Q: What does TM give for an Ir_Pt center in PtPd6Au in #123 (substitution level 1/4) (remark: doubtful: it includes the strain energy of another functional's geometry)?
A: The ΔE_sub is 0.5 eV.

Task: estimate the GGA-PBEsol result for vanadium on the Mo site in TiWMo2Co12 in #187 (substitution level 1/6).
Answer: ΔE_sub -0.4 eV

Task: estimate the optB88-vdW result for Ru substituting for Rh in KRhTe2 in P-3m1 (1 in 9) (remark: doubtful: it includes the strain energy of another functional's geometry).
Answer: ΔE_sub 1.1 eV

Q: What does HSE06 give for an Al_Ga center in Ga2Se2Te in #109 (substitution level 1/12) (remark: doubtful: it includes the strain energy of another functional's geometry)?
A: The ΔE_sub is -0.6 eV.

Task: estimate the MACE-MPA-0 (machine-learned potential) result for a Ga_Ge center in Ge2SiN4 in #141 (substitution level 1/8).
Answer: ΔE_sub -0.6 eV

Task: estimate the AM05 result for an Al_Si center (4-fold site) in SrRuSi3 in #107 (substitution level 1/27) (remark: doubtful: it includes the strain energy of another functional's geometry).
Answer: ΔE_sub 0.4 eV

Q: What does r²SCAN give for a Sc_Ta center in TaW4Mo in #11 (substitution level 1/4)?
A: The ΔE_sub is 1.0 eV.

Q: What does HSE06 give for Se substituting for Te (next to 4 Zn) in MgCdZn2Te4 in P3m1 (1 in 16)?
A: The ΔE_sub is -0.2 eV.

Task: estimate the rev-vdW-DF2 result for a N_Se center (site 3 of 4) in 6R-TaSe2 in #160 (substitution level 1/16) (remark: doubtful: it includes the strain energy of another functional's geometry).
Answer: ΔE_sub 0.4 eV

Q: What does MACE-MPA-0 (machine-learned potential) give for an Au_Zn center (site 4 of 4) in Zn4STe3 in #156 (substitution level 1/16)?
A: The ΔE_sub is 1.2 eV.

Task: estimate the GGA-PBEsol result for Mg substituting for Ti in tetragonal SrTiO3 in I4/mcm (1 in 8).
Answer: ΔE_sub 6.1 eV

Q: What does MACE-MPA-0 (machine-learned potential) give for a Hg_In center in InGa2 in #227 (substitution level 1/8)?
A: The ΔE_sub is 0.2 eV.